DFT-PBEsol predicts that PtNiCu in P3m1, #156 (remark: doubtful) has a density of states within about 0.4 eV of the Fermi energy of 1.050 states/eV per atom and a spin polarization around the Fermi energy of -43.85 %. AM05 predicts that InGaNAs in Pm (1 + 1 superlattice) has a density of states within about 0.4 eV of the Fermi energy of 0.179 states/eV per atom.